Calculated properties

harmonic transition-state theory on rev-vdW-DF2 gives CHCHCHCHCCHCH* dissociation to CHCHCCHCHCHC* and H* on NiSi(010) with mixed Ni/Si termination (indexed with b < a < c) (remark: this method missed its lab check on barriers; the surface itself rearranges) a log10 of the backward rate constant in s⁻¹ (300 °C, per site at unit coverages) of -1.0. harmonic transition-state theory on RPBE//rev-vdW-DF2 gives the reaction Rh(EtCp)(chd)* → Rh(cyclo[CH2CHCHCHCHCH])(EtCp)* + H* on Rh(100) (chd: 1,3-cyclohexadiene) (remark: an adsorbate's ring lies on the surface, and has nearly left its metal; a lower path, on which other bonds change too, may exist) a log10 of the backward rate constant in s⁻¹ (300 °C, per site at unit coverages) of -12.0.